DFT results

When Rb3As7 (space group P21) is calculated with a fit to the RPA's screening (on r2SCAN's bands), the inverse screening length is 1.12 Å⁻¹.